Task: estimate the r2SCAN+rVV10 result for a freestanding Hf0.5Zr0.5O2 membrane with (101) faces and 8 cation layers, derived from the polar oIII polymorph (Pca2_1) (c is the polar axis, cation planes alternate between Hf and Zr, per 1×2 cell of 74 Å²: 3 × F⁻ addition on the positive surface, 3 × O-to-F exchange on the negative surface) (remark: not checked against measurements).
Answer: effective coordination number (ECN) in cation layer 7, counting from the positively polarised face 6.6 and effective coordination number (ECN) in cation layer 8, counting from the positively polarised face 5.0

Q: What does r2SCAN+rVV10 give for a freestanding HfO2 membrane with (101) faces and 8 cation layers, derived from the polar oIII polymorph (Pca2_1) (polar direction c, 36 Å² surface cell with 2 F⁻ attached to the positive face and 2 O exchanged for F on the negative face) (remark: not checked against measurements; it may have no barrier to the lower form; only metastable)?
A: The effective coordination number (ECN) in cation layer 7, counting from the positively polarised face is 6.3 and the effective coordination number (ECN) in cation layer 8, counting from the positively polarised face is 4.8.

Task: estimate the r2SCAN+rVV10 result for a freestanding ZrO2 membrane with (101) faces and 8 cation layers, derived from the polar oIII polymorph (Pca2_1) (unpassivated film, in-plane lattice biaxially strained by +3%, c is the polar axis) (remark: not checked against measurements; it may have no barrier to the lower form; only metastable).
Answer: effective coordination number (ECN) in cation layer 7, counting from the positively polarised face 5.5 and effective coordination number (ECN) in cation layer 8, counting from the positively polarised face 4.7